First-principles data

crystal & symmetry & system & method & remark & result \\
\hline
Sc5YN6 & C2/m & - & r2SCAN & - & cell volume per atom 12.0 Å³/atom \\
PbSi2N4 & Cc & - & PBE & - & average distance from the Pb site to its 4 nearest neighbors 2.101 angstrom \\
WSiGe2 & P-4m2, No. 115 & - & PBEsol & - & near-Fermi-level density of states (DOS, window half-width ≈ 0.2 eV) 1.002 states/eV per atom; ⟨v_F⟩ 3.056 10⁵ m/s; directionally averaged bare plasma frequency 3.773 eV; ab-plane unscreened plasma frequency 3.876 eV; intraband plasma frequency ω_p (E ∥ c) 3.556 eV; directionally averaged resistivity–mean free path product 12.15 10⁻¹⁶ Ω m² \\
ordered In0.5Ga0.5Te & I4/mcm, No. 140 & +0.8% uniaxial strain along [001] & PBEsol & without LO-TO splitting & top zone-centre optical mode 218 1/cm \\